initially clean Cu(110) with 1.4 Br atoms added per nm², recoil ejection of Br from the surface, outermost surface Br, 2-fold coordinated to Cu, kicked straight out along the normal, lateral cell area 0.72 nm², 0 K by r2SCAN molecular dynamics (remark: this method missed its lab check on differences between elements' cohesive energies; the fragment may still share charge with the slab where its flight was stopped; from the kinematics of one elastic head-on hit from behind, so not a sputtering threshold) -> incident He ion energy E<sub>i</sub> at which T<sub>max</sub> reaches the recoil threshold 20.5 eV, incident Ne ion energy E<sub>i</sub> at which T<sub>max</sub> reaches the recoil threshold 5.78 eV, incident Ar ion energy E<sub>i</sub> at which T<sub>max</sub> reaches the recoil threshold 4.19 eV, incident Kr ion energy E<sub>i</sub> at which T<sub>max</sub> reaches the recoil threshold 3.72 eV, incident Xe ion energy E<sub>i</sub> at which T<sub>max</sub> reaches the recoil threshold 3.96 eV, min. e-beam energy for threshold recoil 121 keV
amorphous InGaZnO<sub>4</sub> slab, bare before 6.0 HBr per nm² were added, recoil ejection of Br from the surface, outermost Br atom with 1 Br-Zn bond to the surface, recoil along the outward surface normal, 1.16 nm² cell, 0 K by r2SCAN molecular dynamics (remark: not checked against measurements; a learned potential made the glass; from the kinematics of one elastic head-on hit from behind, so not a sputtering threshold) -> incident He ion energy E<sub>i</sub> at which T<sub>max</sub> reaches the recoil threshold 26.8 eV, incident Ne ion energy E<sub>i</sub> at which T<sub>max</sub> reaches the recoil threshold 7.57 eV, incident Ar ion energy E<sub>i</sub> at which T<sub>max</sub> reaches the recoil threshold 5.49 eV, incident Kr ion energy E<sub>i</sub> at which T<sub>max</sub> reaches the recoil threshold 4.88 eV, incident Xe ion energy E<sub>i</sub> at which T<sub>max</sub> reaches the recoil threshold 5.18 eV, min. e-beam energy for threshold recoil 154 keV
initially bare Ge(100), with buckled dimers (p(2×2)), then modified (added HCl: 3.1 per nm²), recoil ejection of Cl from the surface, kick along the outward normal to the Cl atom, which has 1 Cl-Ge bond to the surface and is outermost, 1.28 nm² cell at 0 K by r2SCAN molecular dynamics (remark: this method missed its lab check on differences between elements' cohesive energies; from the kinematics of one elastic head-on hit from behind, so not a sputtering threshold) -> incident He ion energy E<sub>i</sub> at which T<sub>max</sub> reaches the recoil threshold 10.9 eV, incident Ne ion energy E<sub>i</sub> at which T<sub>max</sub> reaches the recoil threshold 4.28 eV, incident Ar ion energy E<sub>i</sub> at which T<sub>max</sub> reaches the recoil threshold 3.97 eV, incident Kr ion energy E<sub>i</sub> at which T<sub>max</sub> reaches the recoil threshold 4.74 eV, incident Xe ion energy E<sub>i</sub> at which T<sub>max</sub> reaches the recoil threshold 5.91 eV, min. e-beam energy for threshold recoil 60.4 keV
α-Al<sub>2</sub>O<sub>3</sub>(0001) fluorinated with 5.1 nm⁻² terminal F and 5.1 nm⁻² bridging F, recoil ejection of F from the surface, PKA: F with 3 F–Al bonds to the surface, depth from topmost atom: 2.33 Å, direction: outward normal, cell: 1.37 nm², temperature: 0 K by r2SCAN molecular dynamics (remark: not checked against measurements; from the kinematics of one elastic head-on hit from behind, so not a sputtering threshold) -> incident He ion energy E<sub>i</sub> at which T<sub>max</sub> reaches the recoil threshold 25.2 eV, incident Ne ion energy E<sub>i</sub> at which T<sub>max</sub> reaches the recoil threshold 14.5 eV, incident Ar ion energy E<sub>i</sub> at which T<sub>max</sub> reaches the recoil threshold 16.6 eV, incident Kr ion energy E<sub>i</sub> at which T<sub>max</sub> reaches the recoil threshold 24.0 eV, incident Xe ion energy E<sub>i</sub> at which T<sub>max</sub> reaches the recoil threshold 32.8 eV, min. e-beam energy for threshold recoil 113 keV